Simulation summary

r²SCAN run on Ti3Ta2C4(001) surface (C2/m), 6.5-Å-thick slab finished: mean distance to the nearest neighbour = 2.082 Å, distance between the film's outermost nuclei = 4.910 Å, shortest distance between two atoms = 2.037 Å
WC run on Sc4InAl2N7 (Cm), neutral scandium vacancy defect (Vac_Sc) (site 4 of 4), pure-element reservoirs, 42-atom supercell (remark: doubtful: it includes the strain energy of another functional's geometry) finished: defect formation energy = 9.10 eV
r²SCAN run on Mn2Rh3Sb(10-10) surface (P-3m1), 3.8-Å-thick slab finished: density of states within about 0.2 eV of the Fermi level = 0.701 states/eV per atom, spin polarisation near the Fermi level = 10.00 %, largest spin moment on one atom = 4.185 μB
PBEsol run on K2Na2ThO4 (C2/m), (001) surface, 21.3 Å film finished: calculated band gap = 1.75 eV
r²SCAN+SOC run on LaYSc6 (P-6m2), neutral scandium vacancy defect (Vac_Sc) (site 2 of 2), pure-element reservoirs, 24-atom supercell (remark: doubtful: it includes the strain energy of another functional's geometry) finished: defect formation energy = 1.51 eV
PBEsol run on ordered GaP0.5As0.5, (010)-oriented film, ~14 Å thick ({11-20} of the parent hexagonal lattice), outermost As replaced by N finished: ionization potential = 4.46 eV
optB88-vdW run on Cs2Tl3Cl5(010) surface (C2/m), 6.8-Å-thick slab (remark: doubtful: it includes the strain energy of another functional's geometry) finished: surface energy = 0.29 J/m²
HSE06 run on GaAl3P2Sb2 (Cm), (010) surface, 10.3 Å film finished: surface energy = 0.66 J/m²
PBEsol run on Sc3RhAl3Sn2, (10-10)-oriented film, approximately 12 Å thick, indexed in the ordered unit cell, with Lu on the outermost Sc sites finished: work function = 3.54 eV
LDA run on thortveitite (Sc2Si2O7) (C2/m), In substituting for Si, 1 in 8 finished: net spin moment of the cell = 1 μB, largest spin moment on one atom = 0.147 μB
r²SCAN run on AuCuIn (I4mm) finished: lattice constant a = 3.446 Å, lattice constant c = 8.610 Å
PET-OMat-S (machine-learned potential) run on Co2AlGe2 (P-3m1) finished: lowest optical phonon at the zone centre (negative if imaginary) = 139.7 cm⁻¹
PBEsol+DMFT run on FeCo6Ga5 (Cmmm), (010) surface, 12.1 Å film finished: largest lasting moment of a d shell in the paramagnet = 2.456 μB, largest instantaneous moment of a d shell = 2.698 μB
r²SCAN run on Rb2NbF2Br4(110) surface (C2/m), 5.9-Å-thick slab (remark: doubtful: a missing or small moment may come from starting with too little spin, or none) finished: density of states within about 0.2 eV of the Fermi level = 0.582 states/eV per atom
PET-OMat-S (machine-learned potential) run on Co2Pt2Ni5 (C2/m) (remark: without LO-TO splitting) finished: top optical phonon = 248 cm⁻¹
r²SCAN run on Ti3VMn4 (P4/mmm) (remark: doubtful: the average over energy may be far from the value at the Fermi level itself, and can even change the other way) finished: density of states within about 0.4 eV of the Fermi level = 1.020 states/eV per atom
r²SCAN run on TaW3Mo3N7 (Cm), neutral molybdenum vacancy defect (Vac_Mo) (site 3 of 3), 42 atoms/cell finished: density of states within about 0.4 eV of the Fermi level = 0.400 states/eV per atom
HSE12s run on Ti4Ir3 (P63/m) finished: density of states within about 0.4 eV of the Fermi level = 0.464 states/eV per atom
r²SCAN run on Ti3Sn (Pm-3m), tin-site tantalum (Ta_Sn), substitution level 1/8 finished: lattice constant a = 4.150 Å, mean distance from the doped site to its 12 nearest neighbours = 2.866 Å, change in volume per atom = -0.304 %
MACE-MPA-0 (machine-learned potential) run on WB4 (Immm) finished: elastic Debye temperature = 753.9 K
PBEsol+D3(BJ) run on LaAuAgGe2 (I-4m2) finished: density of states within about 0.2 eV of the Fermi level = 0.277 states/eV per atom
PET-OMat-S (machine-learned potential) run on ordered In0.2Al0.8Sb (I-4) finished: lowest optical phonon at the zone centre (negative if imaginary) = 61.73 cm⁻¹
vdW-DF-C09 run on Zr2Sn3Se10 (C2/m), neutral interstitial zirconium (Zr_i), pure-element reservoirs, 30-atom supercell (remark: doubtful: it includes the strain energy of another functional's geometry) finished: defect formation energy = -2.77 eV
PBEsol run on Pd7In (Fm-3m), indium-site lead (Pb_In), substitution level 1/4 finished: substitution energy = 0.74 eV